DFT results

When Sc$_{4}$Al$_{3}$N$_{7}$ (R3m, rhombohedral) is calculated with GGA-PBEsol, the elastic constant C33 is 507.6 GPa, the elastic constant C44 is 152.7 GPa, the Poisson's ratio (Hill average) is 0.213, the longitudinal speed of sound in a polycrystal is 10.20 km/s, the transverse speed of sound in a polycrystal is 6.160 km/s and the elastic Debye temperature is 943.1 K.